Rb2HfSI4(110) surface (P4/mmm, #123), against: water / band alignment in G0W0 (on r²SCAN's bands) (remark: from the mean of two faces 0.8 eV apart; about 1.2 eV less on a face of like energy; a learned potential puts a cut that couldn't be used 0.06 J/m² lower) / G0W0 driving force for oxygen evolution at pH 7: 1.93 eV